DFT results

We ran a search for surface states (r²SCAN) on HgAg2SiSe4 in No. 121 (remark: may differ on a face or cut of like energy; a narrow gap among heavy atoms, without spin-orbit coupling) and found that its calculated energy depth to which empty surface states extend into the bandgap is 0.00 eV, its calculated intrusion of filled surface bands into the bulk gap is 0.00 eV and its calculated total in-gap energy width of surface states is 0.00 eV.